First-principles data

r²SCAN run on low-density non-crystalline InGaZnO₄ (mass density 4.75 g/cm³), In atom (bonded to 5 O; 3.38 Å from the defect) at an O vacancy holding one H (charge +1; as H on metal; the missing O was bonded to 2 In and 1 Ga; nearest metals Ga at 1.8 Å, In at 2.3 Å, In at 2.4 Å, Ga at 3.3 Å and Zn at 3.4 Å) (remark: not checked against measurements; a learned potential made the glass; without the cell's charged background, about 0.2 eV higher per unit of positive charge; with the core hole its sign may differ) finished: ΔEB(In 1s, initial state) with respect to the pristine-film In average = 0.04 eV, initial-state contribution to the In 1s binding energy shift, referenced to the same atom with no defect present = 0.02 eV